Calculated properties

## BiInSe2Te, two-dimensional (2D) nanosheet, -0.5% biaxial strain in its plane
revPBE+D3 results
remark: doubtful: the k-points may have missed a band edge, or a crossing of bands
E_vac − E_VBM: 5.65 eV

## trigonal Ge2PbSi (P3m1)
DFT (r2SCAN) results
remark: without LO-TO splitting
highest phonon wavenumber at q = 0 (without LO–TO splitting): 371 cm-1

## rhombohedral AgCoMn2Sb2 (R3m), -3% uniaxial strain along [11-20], other dimensions held
vdW-DF-C09 results
N(E) within ~0.2 eV of EF: 0.318 states/eV per atom
spin polarisation near the Fermi level: 81.41 %
largest atomic spin magnetic moment: 4.014 μ_B

## tetragonal GePbSeTe (P4/mmm)
PET-OMat-S (machine-learned potential) results
formation energy from the elements: -0.19 eV atom⁻¹